r2SCAN predicts that rhombohedral BaLa$_2$Pd$_9$ (space group R$\bar{3}$m) (remark: metallic, and in good metals electrons carry most of the heat) has a bulk over shear modulus of 3.70, a longitudinal sound speed of 3.99 km/s, a transverse sound speed of 1.78 km/s, a mean sound speed of 2.01 km/s, a Debye temperature of 222 K and a minimum lattice thermal conductivity of 0.58 W/(m K).